Calculated properties

Al2In2P3Sb (space group Pmm2)
functional: GGA-PBEsol
remark: doubtful
hole mass (harmonic mean over directions): 0.349 m_e

chalcostibite CuSbS2, +2.4% biaxial strain in the (100) plane
functional: r2SCAN meta-GGA
energy relative to the unstrained cell: 7.297 meV/atom
mean in-plane stress, positive in tension: 2.145 GPa